DFT results

DFT (LDA) run on cubic SrHfO3 (space group Pm-3m) finished: theoretical E_gap = 3.60 eV [experiment: band gap = 6.1 eV (cubic perovskite)]